{"formula": "single Cd atom on freestanding 1H-WSe2 monolayer with one Se vacancy in the top Se layer", "case": "where it lands from below", "xc": "r²SCAN+rVV10", "Bader charge of Cd [e]": 0.06, "Hirshfeld moment of Cd [μB]": 0.00, "net spin moment [μB]": 0, "shortest Cd-Se distance [Å]": 3.54}
{"formula": "one Cd atom on free-standing monolayer h-BN with a single B vacancy", "case": "where it lands", "xc": "r²SCAN+rVV10", "Bader charge of Cd [e]": 1.13, "Hirshfeld moment of Cd [μB]": 0.06, "net spin moment [μB]": 1, "shortest Cd-N distance [Å]": 2.06}